With GGA-PBEsol, we obtain for ordered Mg0.5Zn0.5Se (Pmn21) (remark: doubtful: it relaxed to a cell whose proportions differ from the given one's by over 8%) a ΔE vs. I-42d order of 0.138 meV atom⁻¹.
Calculations on Ga2TeSe4 (I4/m) with HSE06 yield an a of 7.672 Å, a unit-cell edge length c of 6.448 Å, a density of 5.101 g/cm³, an avg. NN distance rNN of 2.486 Å, a shortest Ga–neighbor distance in the first coordination shell of 2.431 Å and a maximum first-shell bond length around gallium of 2.431 Å.
With PET-OMat-S (machine-learned potential), we obtain for V4CrS4 (I4/m) a volume of 14 Å^3/atom.
Calculations on YAg2Al2 (I4/mmm) with LDA yield a volume of 19 Å^3/atom.
Calculations on Co2PdFe4 (I4mm) (-0.8% equibiaxial strain in (110)) with r²SCAN yield an a of 2.845 Å, a unit-cell edge length c of 20.71 Å, a density of 8.872 g/cm³, an avg. NN distance rNN of 2.446 Å, a shortest Fe–neighbor distance in the first coordination shell of 2.395 Å and a maximum first-shell bond length around iron of 2.882 Å.
Calculations on Fe5Co2 (C2/m) (+3% uniaxial strain parallel to [010]) with r²SCAN yield a net magnetic moment μ of 2.4 μB per atom.
Calculations on AlGa3Te3Se (Cm) with SOGGA11 (remark: doubtful: it includes the strain energy of another functional's geometry) yield a formation energy per atom of -0.4 eV per atom.
With r²SCAN, we obtain for SrNb6O16 (Amm2) a hole effective mass (harmonic mean over directions) of 2.533 mₑ.
With GGA-PBEsol, we obtain for ordered Cd0.25Mg0.75Se (I-42m) a formation energy per atom of -1.1 eV per atom.
Calculations on ordered Mg0.25Hg0.75S (R3m) with r²SCAN+rVV10 (remark: doubtful: it includes the strain energy of another functional's geometry) yield a formation energy per atom of -0.6 eV per atom.
Calculations on ordered SrRhGe0.5Si0.5 (P4mm) with GGA-PBEsol yield a volume of 24 Å^3/atom.
With r²SCAN, we obtain for Pt2Cu3Au3 (P2/m) (P2/m order with 53% unlike pairs) a D(E) averaged from about 0.2 eV below to about 0.2 eV above EF of 0.378 states/eV per atom and a total energy with respect to the P2/m configuration with 67% unlike-atom pairs of 48.03 meV atom⁻¹.